DFT results

hexagonal In2CaP2(10-10) slab (#194), In (out of InP) termination above P (out of InP) and Ca by r2SCAN → tensile surface stress averaged over directions 0.3 N/m
PNF2 (Cmc21), C on N's site by HSE06 → transition level above valence band (+1/0) 0.64 eV, transition level below conduction band (+1/0) 7.02 eV, transition level above valence band (0/-1) 3.57 eV, transition level below conduction band (0/-1) 4.09 eV